formula; space group; system; functional; calculated E_gap [eV]
In6WO12; R-3, No. 148; -; evGW0@PBEsol; 3.15
Au2InPd7Sn2; Cm, No. 8; at 5 gigapascals; HSE06; 0.00
TiW2Al6; C222; at 12 GPa; SOGGA; 0.00
C15 PuNi2; Fd-3m; -; LDA (VWN); 0.00